Simulation summary

1. (110)-oriented Nb4VMn5 surface [P4/mmm, tetragonal], film thickness 8.5 Å: PBEsol (remark: doubtful) calculated band gap 0.00 eV
2. Co2AlSi [P4/mmm]: SCAN+rVV10 calculated band gap 0.00 eV
3. Y2PdGe [P21/m, monoclinic]: HSEsol calculated band gap 0.00 eV
4. Cr2PdTe6 [P-31m]: HSE06 calculated band gap 0.00 eV